{"formula": "encounter complex of IrH(CO)₃ and CH₃CH₂I en route to the oxidative-addition product IrH(C₂H₅)I(CO)₃ in the gas phase", "case": "singlet", "xc": "ωB97X-D3(BJ)", "C-I bond length (bond that breaks during the reaction) [Å]": 2.13, "Mayer bond order of the C–I bond broken in the reaction": 1.00, "distance between the Ir and C atoms that become bonded in the reaction [Å]": 3.75, "Mayer bond index of the Ir-C bond that the reaction creates": 0.00, "distance between the Ir and I atoms that become bonded in the reaction [Å]": 2.72, "Mayer bond index of the Ir-I bond that the reaction creates": 0.39}